{"formula": "Si(111) with one H on each top Si atom", "case": "etch step (*Si)3SiH + HBr(g) → (*Si)2SiHBr + *SiH (HBr breaking the Si-Si back bond), surface area of 1.15 nm² per cell", "xc": "r2SCAN+rVV10", "Si-Br separation at the saddle point (bond formed in the reaction) [Å]": 3.04, "Si-H separation at the saddle point (bond formed in the reaction) [Å]": 1.70, "r(Br-H) at the TS, bond broken [Å]": 2.19, "r‡(Si-Si), bond cleaved in the reaction [Å]": 2.80, "lower bound on ν‡, the imaginary frequency at the saddle point [cm-1]": 350}